elementary step NiCl2* + * → NiCl* + Cl* on Ni(111) / harmonic transition-state theory on rev-vdW-DF2 (remark: this method missed its lab check on barriers) / log10 of the forward rate constant in s⁻¹ (200 °C) 9.3 / log10 of the forward rate constant in s⁻¹ (300 °C) 9.8 / log10 of the forward rate constant in s⁻¹ (400 °C) 10.3 / log10 of the backward rate constant in s⁻¹ (300 °C, per site at unit coverages) 11.3 / log10 of the reaction probability per collision from the gas (300 °C) 0.0
amorphous Ga2O3, nearest metal to an H on metal at an O vacancy holding one H (charge -1; with two electrons trapped on metals) / r2SCAN ΔSCF (remark: not checked against measurements; a learned potential made the glass; without the cell's charged background, about 0.2 eV higher per unit of positive charge; some sites aren't minima in HSE06; some sites include a lasting rearrangement of the glass) / core-level Ga 2p binding-energy shift (relative to its element's mean in the defect-free film, mean over 24 sites where that is Ga) -0.27 eV / core-level Ga 2p binding-energy shift (relative to its element's mean in the defect-free film, lowest of 24 sites where that is Ga) -0.81 eV / core-level Ga 2p binding-energy shift (relative to its element's mean in the defect-free film, highest of 24 sites where that is Ga) 0.39 eV / core-level Ga 2p binding-energy shift (relative to its element's mean in the defect-free film, mean over the 7 sites where it's bonded to 3 O and 1 H) -0.24 eV / core-level Ga 2p binding-energy shift (relative to its element's mean in the defect-free film, mean over the 16 sites where it's bonded to 4 O and 1 H) -0.27 eV
amorphous 10:1:1 indium-gallium-zinc oxide, O atom (of a hydroxyl; neighbours Zn at 2.00 Å (which has 5 O), In at 2.24 Å (6 O), In at 2.32 Å (6 O); H at 0.990 Å; 0.99 Å from the defect) at interstitial H (charge +1; as a hydroxyl; nearest metals Zn at 2.5 Å, In at 2.8 Å, In at 2.9 Å, In at 3.0 Å and In at 3.0 Å), convolved with a 1 eV broadening function, energies calibrated on the observed peak of ZnO / r2SCAN with half a core hole (remark: not checked against measurements; a learned potential made the glass; the structure isn't a minimum in HSE06; includes a lasting rearrangement of the glass) / peak cross-section of the O K-edge absorption (1st of 2 peaks) 0.61 Mb / peak cross-section of the O K-edge absorption (2nd of 2 peaks) 1.52 Mb
NO on the mixed hafnium/nitrogen-terminated HfN (100) surface / RPBE//rev-vdW-DF2 (remark: the same calculation in rev-vdW-DF2 missed its lab check) / adsorption energy (negative if bound) -2.39 eV / formation energy (against NH3(g), H2O(g) and H2(g)) 1.70 eV